Computed values

[HSE06] cubic cesium thallium gadolinium fluoride (Cs2TlGdF6) (Fm-3m, no. 225): theoretical direct band gap = 6.10 eV, theoretical E_g (with SOC) = 5.76 eV
[r2SCAN] CuAg2Zn4 (C2/m): real part of the dielectric function at 633 nm = -26, imaginary dielectric function ε_2(633 nm) = 19